Simulation summary

ordered Ba₀.₇₅Ca₀.₂₅Se (space group P4/mmm), uniaxial strain ε = -1.5% along [110] / RS-DDH / theoretical smallest direct gap 3.123 eV